Compound	Space group	System	Functional	Remark	Result
Si40C44H60 model of a-SiC:H at 42 at% H	-	one H2O molecule, saddle point at one cell's diffusion bottleneck, centred 1.56 Å from the closest atom of the pristine glass, with a shortest contact of 1.37 Å (H–H)	r²SCAN+rVV10	the glass is a bond-switching model	highest harmonic vibrational wavenumber of the guest in the rigid glass 3790 cm^-1; harmonic wavenumber ν̃ of the 2nd highest guest mode in a rigid glass matrix 3510 cm^-1; harmonic vibrational frequency of the guest's 3rd highest mode with the glass atoms frozen 1570 cm^-1; harmonic vibrational frequency of the guest's 4th highest mode with the glass atoms frozen 590 cm^-1; harmonic vibrational frequency of the guest's 5th highest mode with the glass atoms frozen 360 cm^-1; harmonic vibrational frequency of the guest's 6th highest mode with the glass atoms frozen 340 cm^-1
Si	No. 227	vanadium replacing silicon at the Shockley partial of 90° character, Burgers vector 1/6⟨112⟩, line along ⟨110⟩, glide plane (111), core structure: glide set, with the double-period reconstruction, one defect per 15.4 Å of line	HSE06 on r²SCAN geometries	the same calculation in r2SCAN missed its lab check	Eb to the dislocation (Eb > 0 attractive), EF − E_VBM = 0.09 eV 1.06 eV; Eb to the dislocation (Eb > 0 attractive), EF − E_VBM = 0.97 eV 0.99 eV
gaseous SiMe2(OMe)	-	name: methoxodimethylsilicon	B2GP-PLYP-D3(BJ)//ωB97X-D3(BJ)	not checked against measurements	IE_v 7.18 eV; ionization energy (adiabatic) 5.92 eV; vertical first electron affinity 0.25 eV; adiabatic electron affinity (AEA) 0.86 eV; VDE of the anion 1.47 eV
bare Ag(111) following chlorine adsorption, 10.4 × 10¹⁴ cm⁻² Cl added	-	reaction Cl(g) → Cl(surface), simulation cell with a 0.86 nm² cross-section parallel to the surface	rev-vdW-DF2//r²SCAN+rVV10	r2SCAN+rVV10 missed its lab check; a rebuilt layer, which a real surface needn't reach	mean ΔE_rxn from zero up to this coverage -2.72 eV
clean RuAl(110) slab	-	O atom (bonded to C, and to Ru of the surface; one of 3 alike) of intact adsorbed Mo(CO)6, at a coverage of 1.00/nm²	RPBE ΔSCF on r²SCAN+rVV10 geometries	its lab check passed, but had no case like this; at best metastable, as a reacted form is lower	O 1s core-level binding energy relative to EF (calibrated against one experimental peak) 531.05 eV
CHCHC(ads) → CHC(ads) + CH(ads) on Ir(211)	-	-	rev-vdW-DF2	-	r‡(C–C), breaking bond 2.07 Å; imaginary frequency of the transition state (magnitude, rigid slab) 355 cm^-1; net atomic Bader charges summed over the adsorbate in the transition state -0.66 e; ZPVE correction to the forward barrier height -0.09 eV
the reaction WOCl4* + B* → WOCl3* + BCl* on W(110)	-	-	r²SCAN+rVV10//rev-vdW-DF2	this method puts whole depositions too far uphill	reaction energy relative to isolated adsorbed species, without coadsorbate interactions -0.52 eV
a-Al2O3 slab with 7.2 surface OH per nm²	-	reaction SiH2Cl2 → SiH2Cl* + Cl*, cell footprint 1.11 nm²	HSE06-D3(BJ)//r²SCAN+rVV10	r2SCAN+rVV10 missed its lab check on barriers; includes a surface proton's move; one patch of a glass that a learned potential made; other bonds change too; the slab has a lower form	activation barrier relative to the adsorbed state 0.54 eV
amorphous Ta2O5 with 4.7 OH per nm²	-	reaction O-H* + Ru(EtCp)2 → O-Ru(EtCp)* + EtCpH (Ru(EtCp)2 = bis(ethylcyclopentadienyl)ruthenium) at a full inhibitor layer of acetylacetone (enol) (bound by Hacac + OH* → C5H7O2* + H2O; 3.1 per nm²), 1.27 nm² cell, gas at 10 Pa	transition-state theory on HSE06-D3(BJ)//r²SCAN+rVV10	not checked against measurements; crowded by its periodic images; no saddle was found; one patch of a glass that a learned potential made; the products lie above the transition state; the slab has a lower form; with estimated vibrations	lg(r_net / s⁻¹) per site, competing pathways excluded, T = 150 °C -17.9; lg(r_net / s⁻¹) per site, competing pathways excluded, T = 250 °C -14.8; lg(r_net / s⁻¹) per site, competing pathways excluded, T = 350 °C -12.7
Cu(111)/IrAl(110) interface (fcc/CsCl structure)	-	stacking from bottom to top, 12:5 coincidence cell, strain ≤ 1.7%, close-packed rows rotated by 5° from one crystal to the next	PBEsol with spin–orbit coupling + Landauer transport	the same calculation in r2SCAN missed its lab check on sharp joins of pure metals; an idealized interface	AR 5.09 fΩ m²; R̄ (incident from bottom Cu) 87.6 %; mean backscattering probability for electrons from the upper IrAl 53.9 %; Landauer–Büttiker conductance per unit area 0.1391 ×10¹⁵ S/m²
amorphous HfO2 with 6.7 F atoms/nm²	-	surface F atom (bonded to 2 Hf; 1.6 Å below the surface's top heavy atom; one of 7 alike)	r²SCAN+rVV10	one small patch, and a learned potential made the glass; the surface is metastable, as it has a lower form	distance from F to its nearest bonded Hf neighbour 2.09 Å; d_max(F–Hf) 2.16 Å
the reactant complex of the gas-phase ligand exchange IrF6 + SiH2Cl2 → IrClF5 + SiH2ClF	-	quartet	ωB97X-D3(BJ)	-	entropy with respect to the infinitely separated reactants (298 K, 1 bar) -120.1 J/(mol K); Hirshfeld partial charge summed over the first reactant's atoms -0.34 e; spin density summed over the first reactant's atoms 2.00
model Ru native oxide: disordered RuO2 overlayer on Ru(0001), 3.8 OH per nm²	-	HfCl4 adsorbed on a full inhibitor layer of bis(dimethylamino)dimethylsilane (bound by SiMe2(NMe2)2 + H* → SiC4H12N* + C2H7N; 1.9 per nm²), less one molecule per cell,, 1.57 nm² surface unit cell, gas-phase pressure of 10 Pa	transition-state theory on r²SCAN+rVV10	not checked against measurements; one patch of a glass that a learned potential made; with estimated vibrations	log10 of the equilibrium fractional coverage of the molecular (non-dissociated) precursor state at 250 °C, ignoring its reactions 0.0
SrTiO3 in the perovskite structure with 1 La and 1 Al substituting for Sr and Ti, respectively, per 4 f.u.	-	lowest-energy site configuration examined, film of (110) orientation biaxially strained to 0%, P1 space group, pseudocubic axes with b ≥ a, single domain at 0 K with the lattice held fixed	LDA	the same calculation in r2SCAN+rVV10 missed its lab check; for one orientation of the dopants; seems to include a switch that may be irreversible; the cell is polar, so this may be a frozen ferroelectric's response; omits the quantum motion that keeps real SrTiO3 non-polar	effective dielectric constant perpendicular to the film plane over a ±1 MV/cm field range 112; field-induced polarization perpendicular to the film at 1 MV/cm, for the stiffer field polarity 6.91 μC/cm²; energy stored per unit volume at a through-thickness field of 1 MV/cm of the stiffer polarity 3.20 J/cm³
gaseous Bi(tBu)Cl2	-	-	PBE0-D3(BJ)	-	dipole moment of the molecule, μ 4.10 D; ε_HOMO -7.03 eV; computed E_LUMO − E_HOMO 5.21 eV; ZPVE 322.4 kJ mol⁻¹; absolute entropy at 298 K (standard state) 435 J/(mol K); harmonic IR peak position of the most intense band 3015 cm^-1
dissociation of adsorbed cyclo[C(C)CHCHC(CC)CHCH] into cyclo[C(C)CCHC(CC)CHCH]* and H* on Ru(0001)	-	-	harmonic transition-state theory on optB88-vdW//rev-vdW-DF2	the same calculation in rev-vdW-DF2 missed its lab check on barriers	log10 of the forward rate constant in s⁻¹ at 200 °C 3.7; log10 of the forward rate constant in s⁻¹ at 300 °C 5.4; log10 of the forward rate constant in s⁻¹ at 400 °C 6.7; log10 of the reverse reaction rate per site in s⁻¹ at unit coverages and 300 °C 8.1
polar orthorhombic (Pca21) ZrO2 with Y on 6.25% of the cation sites and Ta on 6.25% of the cation sites	-	(001) film at +2% biaxial strain, one quasi-random Zr28Y2Ta2O64 cell, single domain, axis 1 the long one and 3 along the polarization as counted from fluorite	r²SCAN	not checked against measurements	elastic stiffness constant C44 76 GPa; elastic stiffness constant C55 46 GPa; elastic stiffness constant C66 87 GPa
free-standing (111) slab of polar orthorhombic (Pca21) ZrO2 with 5 cation layers	-	4 adsorbed H2O per face in a 46 Å² cell, negative face given 1 H⁺ taken from the positive face, polar direction c	one-shot HSE06 on r²SCAN+rVV10 orbitals and geometries	this method missed its lab check; some molecules are loosely bound and turn easily; sensitive to the arrangement of H; the k-mesh can miss a band edge	ionization energy from the bulk VBM at the positive polar surface 7.00 eV; ionisation energy from the bulk band edge (polarisation's negative face) 6.16 eV
gas-phase reaction SiCl(CH3)3 + Si(OH)(CH3)(OSiH3)2 → Si(CH3)(OSiH3)2(OSi(CH3)3) + HCl	-	second reactant: a molecular model of a silanol beside a methyl; surface modeled: a low-k organosilicate	PW6B95-D3(BJ)//ωB97X-D3(BJ)	not checked against measurements	ΔrH(298 K) -23.1 kJ mol⁻¹
B-substituted rutile TiO2 with interstitial hydrogen (8-f.u. supercell, 1 B_Ti, 1 H_i)	-	most stable configuration found, fully relaxed cell, P1 symmetry	r²SCAN+rVV10	not checked against measurements	mean boron–ligand distance 1.388 Å; shortest bond distance involving boron 1.372 Å; effective coordination number (ECN) of boron 3; max. B displacement from ideal site 1.17 Å; mean titanium–ligand distance 1.940 Å; shortest bond distance involving titanium 1.794 Å
isolated neutral N–Fe atom pair	-	lowest-energy state found, μ > 0 for Fe(δ+) polarity	scalar-relativistic r²SCAN	-	electric dipole moment at an internuclear distance of 0.4 Å -0.08 D; electric dipole moment at an internuclear distance of 0.45 Å -0.51 D; electric dipole moment at an internuclear distance of 0.5 Å -0.78 D; electric dipole moment at an internuclear distance of 0.6 Å -2.61 D; electric dipole moment at an internuclear distance of 0.7 Å -3.09 D; electric dipole moment at an internuclear distance of 0.8 Å -2.84 D
gas-phase reaction SiH3(NEt2) → SiH4 + EtN=CHMe	-	-	transition-state theory on ωB97M(2)//PBE0-D3(BJ)	not checked against measurements	log10 k∞ (s⁻¹) at 200 °C -20.8; log10 k∞ (s⁻¹) at 300 °C -14.8; log10 k∞ (s⁻¹) at 400 °C -10.6
a free-standing (100) film of 6 cation layers cut from brookite (Pbca) TiO2	-	indexed on a 9.2 × 5.4 × 5.1 Å cell, with 1 HF taken up on each face per 28 Å² cell	r²SCAN+rVV10	not checked against measurements	ECoN in cation layer 1 from the surface (mean of both sides) 4.9; ECoN in cation layer 2 from the surface (mean of both sides) 5.9; ECoN in cation layer 3 from the surface (mean of both sides) 5.8
B-substituted Si3Ge (P-4m2, 0.694% of Si atoms replaced, dopant density 2.5×10²⁰ cm⁻³)	-	ordered alloy, periodic array of neutral dopants, site beside 4 Si, at the undoped r2SCAN lattice, site symmetry -42m, no spin-orbit coupling	LAK on r²SCAN geometries	not checked against measurements; another form is close in energy, and other methods may prefer it	energy of the conduction valley at 0.33 of the way from Γ to Z relative to the band edge (undoped host) 0.156 eV; change on doping in the energy of the conduction valley at 0.33 of the way from Γ to Z relative to the band edge 0.010 eV